First-principles data

Formula	Space group	Case	Theory	Result	experiment
Tb2FeCo3	R-3m	(21-31) surface	DFT (r2SCAN)	E_vac − EF 3.1 eV	-
Hf₃Be₂B₄	C2/m	(310) surface plane	DFT (r2SCAN)	γ_surf 2.8 J/m^2	-
La2Si2O7	C2/m	-	hybrid DFT (HSE06)	theoretical Eg 6.2 eV	-
zinc orthoarsenate	P2₁/c	-	hybrid DFT (HSE06)	theoretical Eg 4.4 eV	-
tetragonal rutile stannic oxide	-	(110) surface plane	DFT (r2SCAN)	semilocal ionization energy 8.26 eV; depth of the conduction band minimum below the vacuum level in semilocal DFT 6.49 eV	SnO2 (P42/mnm): ionisation energy = 8.6 eV, electron affinity = 4.8 eV
FeCoP	Pnma	(112) surface plane	DFT (r2SCAN)	E_vac − EF 4.6 eV	-
MgSc₂Zr₄O₁₂	P-1	-	DFT (r2SCAN)	formation enthalpy -3.7 eV per atom	-
potassium sulphite	P-3m1	(11-22) surface plane	DFT (r2SCAN)	γ_surf 0.4 J/m^2	-